First-principles data

[Stillinger-Weber (force field)] ordered Hg0.2Zn0.8S0.2Se0.8 (R3m): C44 = 25.15 GPa, VRH Poisson's ratio = 0.323, longitudinal sound velocity v_l (polycrystalline) = 4.163 km s⁻¹, v_t (polycrystal) = 2.130 km s⁻¹, Θ_D (elastic) = 249.2 K
[SevenNet-l3i5 (machine-learned potential)] Au2GeLaSi (I4mm): C44 = 26.87 GPa, VRH Poisson's ratio = 0.389, longitudinal sound velocity v_l (polycrystalline) = 3.494 km s⁻¹, v_t (polycrystal) = 1.492 km s⁻¹, Θ_D (elastic) = 182.7 K
[PET-OMAD-S (machine-learned potential)] lanthanum scandium phosphide LaScP (I4/mmm): C44 = 23.93 GPa, VRH Poisson's ratio = 0.269, longitudinal sound velocity v_l (polycrystalline) = 4.917 km s⁻¹, v_t (polycrystal) = 2.764 km s⁻¹, Θ_D (elastic) = 324.2 K
[PET-OMAD-S (machine-learned potential)] Al3AsPSb (P3m1): C44 = 29.31 GPa, VRH Poisson's ratio = 0.288, empirical Vickers hardness estimate = 4.808 GPa, longitudinal sound velocity v_l (polycrystalline) = 5.470 km s⁻¹, v_t (polycrystal) = 2.987 km s⁻¹, Θ_D (elastic) = 344.1 K
[PET-OMat-S (machine-learned potential)] K6S2Se (I4/mmm): C44 = 7.30 GPa, VRH Poisson's ratio = 0.286, longitudinal sound velocity v_l (polycrystalline) = 3.771 km s⁻¹, v_t (polycrystal) = 2.063 km s⁻¹, Θ_D (elastic) = 207.3 K
[PET-OMAD-S+D3(BJ) (machine-learned potential)] ordered CaGe0.5Si0.5N2 (I-4): C44 = 93.48 GPa, VRH Poisson's ratio = 0.287, longitudinal sound velocity v_l (polycrystalline) = 7.406 km s⁻¹, v_t (polycrystal) = 4.045 km s⁻¹, Θ_D (elastic) = 585.3 K
[PET-OMat-S (machine-learned potential)] mercury indium gallium telluride HgInGaTe4 (I-4): C44 = 17.73 GPa, VRH Poisson's ratio = 0.251, longitudinal sound velocity v_l (polycrystalline) = 2.596 km s⁻¹, v_t (polycrystal) = 1.496 km s⁻¹, Θ_D (elastic) = 150.7 K
[PET-MAD-S 1.6 (machine-learned potential)] magnesium zinc oxide Mg6ZnO7 (R-3m): C44 = 105.8 GPa, VRH Poisson's ratio = 0.204, longitudinal sound velocity v_l (polycrystalline) = 8.883 km s⁻¹, v_t (polycrystal) = 5.417 km s⁻¹, Θ_D (elastic) = 845.3 K